orthorhombic BiNbO6Ti(110) [Pna21] / DFT (r2SCAN) / surface energy 0.7 J/m2
orthorhombic Cu2InSr2(112) [Immm] / DFT-PBEsol / surface energy 0.7 J/m2
rhombohedral BGaPt3(10-17) [R32] / DFT (r2SCAN) (remark: perhaps lowered by a distortion) / surface energy 1.3 J/m2
rhombohedral Co8Hf3Sc(11-20) [R3m] / DFT (r2SCAN) / surface energy 2.5 J/m2
tetragonal Nb5Te4(210) [I4/m] / DFT (r2SCAN) (remark: perhaps lowered by a distortion) / surface energy 0.4 J/m2
cubic Er3InN(100) [Pm-3m] / DFT (r2SCAN) / surface energy 1.2 J/m2
SiSe [Pnma], (101) surface / r²SCAN+D4 / surface energy 0.2 J/m2
wurtz-kesterite Ag2S4SiZn(032) / DFT (r2SCAN) (remark: perhaps lowered by a distortion) / surface energy 0.4 J/m2
orthorhombic Nd2Pt8Si(140) [Amm2] / DFT (r2SCAN) / surface energy 1.6 J/m2
Ag2ZnSiTe4 [I-4], (101) surface / DFT (r2SCAN) / surface energy 0.3 J/m2
trigonal Mg2Sb2Sr(0001) [P-3m1] / r²SCAN+rVV10 / surface energy 0.7 J/m2
tetragonal Hf2Pt3(110) [I4/mmm] / DFT (r2SCAN) / surface energy 1.6 J/m2